DFT results

Within revPBE0, ordered PbS₀.₂₅Se₀.₇₅ (No. 166) (lattice parameters set to Ba₄SSe₃ values) is found to have a calculated bandgap energy of 2.03 eV.